First-principles data

Compound  Symmetry  Case  Theory  Energy of formation [eV/atom]  experiment
strontium nickelate (SrNiO₃)  P6₃22  spin-restricted  r2SCAN meta-GGA  -1.88  -
rubidium hexaiodopalladate (Rb₂PdI₆)  I4/m  -  HSEsol  -0.86  -
Hf₄Al₃  P6/mmm  -  DFT (PBE)  -0.39  -
EuCo₂P₂  I4/mmm  -  r2SCAN meta-GGA  -0.91  -
Zr2Pt2BeSi  Pmn21  no spin  r2SCAN meta-GGA  -1.06  -
KMnS₂  I-4m2  -  r2SCAN meta-GGA  -1.06  -
CrTaN2  P63/mmc  -  r2SCAN meta-GGA  -1.05  -
YCo₃Ni₂  P6/mmm  -  r2SCAN meta-GGA  -0.14  -
SrLaNbVO₆  Pc  -  HSE06 hybrid DFT  -3.10  -
IrTe₆Br₃  R-3c  -  r2SCAN+D4  -0.28  -
CaNi₅GeSi₂  Cmcm  -  r2SCAN meta-GGA  -0.55  -
NaMnPO4·H2O  P21  -  r2SCAN+U+rVV10  -2.02  -
WC-type molybdenum mononitride  -  -  DFT (PBE)  -0.30  MoN (phase not stated): formation enthalpy = -17 kcal/mol
CeFe4Pd11  C2/m  -  r2SCAN meta-GGA  -0.28  -
CsZrSe2  R-3m  -  r2SCAN+rVV10  -1.56  -
BaMnCuAs₂  P4₂/mmc  -  r2SCAN meta-GGA  -0.80  -